Simulation summary

When Ga_i (within the layer) in free-standing single-layer GaSe is calculated with dielectric-dependent range-separated hybrid r2SCAN (remark: the same atoms are lower as another defect; such values missed their lab check), the transition level above valence band (+1/0) is 1.99 eV, the transition level below conduction band (+1/0) is 1.75 eV, the transition level relative to the vacuum level (+1/0) is -4.80 eV, the transition level above valence band (0/-1) is 2.39 eV, the transition level below conduction band (0/-1) is 1.35 eV and the transition level relative to the vacuum level (0/-1) is -4.41 eV.
When an In atom (with a share of the trapped electrons; neighbours O at 2.08, 2.09 and 2.17 Å; nearest metal Zn at 2.86 Å; 1.47 Å from the defect) at an O vacancy (charge 0; the missing O was bonded to 1 In, 1 Ga and 2 Zn; nearest metals In at 1.5 Å, Ga at 1.8 Å, Zn at 1.8 Å, Zn at 2.8 Å and Ga at 3.7 Å) in non-crystalline In–Ga–Zn oxide with [In]:[Ga]:[Zn] = 2:1:1 is calculated with HSE06 ΔSCF on r2SCAN geometries (remark: not checked against measurements; a learned potential made the glass), the core-level In 3d binding-energy shift (relative to its element's mean in the defect-free film) is -0.36 eV.
When the gas-phase dissociative electron attachment e⁻ + MoCp2(OMe)2 → MoCp2(OMe) + OCH3⁻ is calculated with ωB97M-V//ωB97X-D3(BJ) (remark: not checked against measurements), the thermochemical threshold energy at 0 K is 0.80 eV.
When a shorted capacitor of wurtzite Al0.67Sc0.33N (0001) on Ti-ended TiN(111) and under Ru(0001) (8 cation planes thick, ordered alloy with zigzag chains of the rarer cation, rock-salt TiN and hcp Ru strained to fit the film, abrupt single-domain model, polarized away from the top interface, planes counted from the interface that the polarization points away from) is calculated with r2SCAN+rVV10 (remark: not checked against measurements; the bottom electrode is strained by up to 5.6%), the density of states at the Fermi level in cation plane 7 is 0.0072 per eV per cation and the density of states at the Fermi level in cation plane 8 is 0.027 per eV per cation.